When neutral antisite Hf on the Al sublattice (HfAl) in AlCoHf (P31m) (pure-element reservoirs, 27-atom supercell) is calculated with DFT-HSE06 (remark: doubtful: it includes the strain energy of another functional's geometry), the defect formation enthalpy ΔHf is 1.3 eV.

We ran DFT-PBEsol on a neutral Ba-site vacancy (VBa) (site 1 of 2) in Fe2HfBa3O9 (P-3m1) (pure-element reservoirs, 30-atom supercell) (remark: doubtful: two programs disagree under PBEsol) and found that its defect formation enthalpy ΔHf is 8.2 eV.

When a neutral Mn-site vacancy (VMn) (site 2 of 4) in IrMn8Nb3 (P3m1) (pure-element reservoirs, 36-atom supercell) is calculated with r²SCAN+rVV10 (remark: doubtful), the defect formation enthalpy ΔHf is -1.1 eV.

We ran HSE06+D3(BJ) on a neutral I-site vacancy (VI) in CrI3 (P-31m) (24-atom supercell, Cr-rich conditions) (remark: doubtful: it includes the strain energy of another functional's geometry) and found that its defect formation enthalpy ΔHf is 0.9 eV.

When neutral antisite B on the As sublattice (BAs) in Ta3B2As (P63/mmc) (pure-element reservoirs, 36-atom supercell) is calculated with N12 (remark: doubtful: it includes the strain energy of another functional's geometry), the defect formation enthalpy ΔHf is 1.9 eV.

When neutral antisite S on the W sublattice (SW) in ordered W0.5Mo0.5S2 (P-6m2) (pure-element reservoirs, 24-atom supercell) is calculated with HSE06+D3(BJ) (remark: doubtful: it includes the strain energy of another functional's geometry), the defect formation enthalpy ΔHf is 6.3 eV.

When a neutral Se vacancy (6-fold site) in a sheet of Sb3Se4 (28-atom cell, Sb-rich) is calculated with PET-OMat-S (machine-learned potential), the defect formation enthalpy ΔHf is -0.5 eV.

We ran DFT-r2SCAN on a neutral native Ca interstitial (Ca_i) in alpha-CaB2H8 (Fddd) (pure-element reservoirs, 44-atom supercell) and found that its defect formation enthalpy ΔHf is 1.4 eV.

When neutral antisite Mo on the Ge sublattice (MoGe) (next to 4 Ge, 3 Mo and 1 Ta) in Mo3TaGe7Si (Pm) (pure-element reservoirs, 24-atom supercell) is calculated with r²SCAN+SOC (remark: doubtful: it includes the strain energy of another functional's geometry), the defect formation enthalpy ΔHf is 2.1 eV.

When a neutral native Ni interstitial (Ni_i) in Al8NiSc2 (P4/mmm) (pure-element reservoirs, 44-atom supercell) is calculated with DFT (LDA) (remark: doubtful: it includes the strain energy of another functional's geometry), the defect formation enthalpy ΔHf is -0.5 eV.

When neutral antisite I on the Br sublattice (IBr) in a sheet of AcFBrI (pure-element reservoirs, 36-atom supercell) is calculated with DFT-HSE06, the defect formation enthalpy ΔHf is 0.6 eV.

We ran DFT-HSE06 on a neutral Ti-site vacancy (VTi) in GaMnTiC (P-6m2) (pure-element reservoirs, 32-atom supercell) (remark: doubtful: it includes the strain energy of another functional's geometry) and found that its defect formation enthalpy ΔHf is 3.9 eV.

When a neutral Mg interstitial in Mg6NiO8 (Fm-3m) (30-atom cell, from the pure elements) is calculated with r²SCAN+rVV10, the defect formation enthalpy ΔHf is -4.7 eV.

We ran DFT-r2SCAN on neutral Xe in an interstitial position (Xe_i) in Ga9Co2Ba (P6/mmm) (pure-element reservoirs, 24-atom supercell) and found that its defect formation enthalpy ΔHf is 8.4 eV.

We ran DFT-PBEsol on a neutral Li-site vacancy (VLi) (site 3 of 3) in TaLi2O3 (C2/m) (pure-element reservoirs, 36-atom supercell) and found that its defect formation enthalpy ΔHf is 1.7 eV.

When a neutral O-site vacancy (VO) in InPtBa2O6 (Fm-3m) (pure-element reservoirs, 30-atom supercell) is calculated with DFT-HSE06 (remark: doubtful: it includes the strain energy of another functional's geometry), the defect formation enthalpy ΔHf is 0.7 eV.

We ran DFT-r2SCAN on neutral antisite As on the Hg sublattice (AsHg) (site 3 of 4) in Hg4CdAs2I4 (P21) (pure-element reservoirs, 44-atom supercell) and found that its defect formation enthalpy ΔHf is 1.9 eV.

We ran DFT-HSE06 on a neutral Ru vacancy in RuRh5Pd2 (I4/mmm) (32-atom cell, from the pure elements) (remark: doubtful: it includes the strain energy of another functional's geometry) and found that its defect formation enthalpy ΔHf is 1.8 eV.

When a neutral Si-site vacancy (VSi) (site 4 of 4) in Si2CGe (Pmc21) (pure-element reservoirs, 32-atom supercell) is calculated with DFT (LDA) (remark: doubtful: it includes the strain energy of another functional's geometry), the defect formation enthalpy ΔHf is 2.2 eV.

We ran r²SCAN+SOC on a neutral Hf-site vacancy (VHf) (site 2 of 3) in Zr2Hf3CN4 (R3m) (pure-element reservoirs, 30-atom supercell) (remark: doubtful: it includes the strain energy of another functional's geometry) and found that its defect formation enthalpy ΔHf is 4.6 eV.

When a neutral Ga vacancy (next to 4 Au and 8 Rh) in FeRh4AuGa2 (P4/mmm) (32-atom cell, from the pure elements) is calculated with MACE-MPA-0 (machine-learned potential), the defect formation enthalpy ΔHf is 2.6 eV.

When a neutral Ir-on-Y antisite in Y2IrNi (P4/mmm) (32-atom cell, from the pure elements) is calculated with DFT (LDA) (remark: doubtful: it includes the strain energy of another functional's geometry), the defect formation enthalpy ΔHf is 2.9 eV.

We ran r²SCAN+SOC on neutral antisite W on the Se sublattice (WSe) (site 3 of 6) in a sheet of WZrPdSe6 (pure-element reservoirs, 27-atom supercell) (remark: doubtful: it includes the strain energy of another functional's geometry) and found that its defect formation enthalpy ΔHf is 2.8 eV.

When neutral antisite Co on the Zr sublattice (CoZr) (site 1 of 2) in ordered Hf0.25Zr0.75Co (Pmmm) (pure-element reservoirs, 32-atom supercell) is calculated with r²SCAN+rVV10 (remark: doubtful: it includes the strain energy of another functional's geometry), the defect formation enthalpy ΔHf is -4.6 eV.

When a neutral Na-site vacancy (VNa) (site 1 of 2) in YNa2KI6 (R3) (pure-element reservoirs, 30-atom supercell) is calculated with DFT-r2SCAN, the defect formation enthalpy ΔHf is 3.9 eV.

When a neutral Zn-site vacancy (VZn) (site 2 of 4) in ordered Hf0.25Zr0.75Zn2 (P3m1) (pure-element reservoirs, 36-atom supercell) is calculated with r²SCAN+D3(BJ), the defect formation enthalpy ΔHf is 2.3 eV.

When neutral antisite Te on the S sublattice (TeS) (site 2 of 2) in Mo2S2SeTe (P3m1) (pure-element reservoirs, 24-atom supercell) is calculated with rev-vdW-DF2, the defect formation enthalpy ΔHf is 1.3 eV.

We ran DFT-HSE06 on neutral antisite W on the Nb sublattice (WNb) in W2NbZrN4 (P-6m2) (pure-element reservoirs, 32-atom supercell) (remark: doubtful: it includes the strain energy of another functional's geometry) and found that its defect formation enthalpy ΔHf is 2.9 eV.

We ran rev-vdW-DF2 on neutral H in an interstitial position (H_i) in RhSrF6 (R-3m) (pure-element reservoirs, 24-atom supercell) (remark: doubtful: it includes the strain energy of another functional's geometry) and found that its defect formation enthalpy ΔHf is -0.3 eV.

When neutral antisite Y on the Ru sublattice (YRu) in Ga2Ru2YC (P4/mmm) (pure-element reservoirs, 24-atom supercell) is calculated with DFT-HSE06 (remark: doubtful: it includes the strain energy of another functional's geometry), the defect formation enthalpy ΔHf is 2.5 eV.

When neutral antisite Si on the Mg sublattice (SiMg) in NiMgSi3 (I4mm) (pure-element reservoirs, 25-atom supercell) is calculated with r²SCAN-L (remark: doubtful: it includes the strain energy of another functional's geometry), the defect formation enthalpy ΔHf is 1.5 eV.

When a neutral Zn-site vacancy (VZn) in ZnAg2GeTe4 (I-42m) (pure-element reservoirs, 32-atom supercell) is calculated with r²SCAN+SOC (remark: doubtful: it includes the strain energy of another functional's geometry), the defect formation enthalpy ΔHf is 1.5 eV.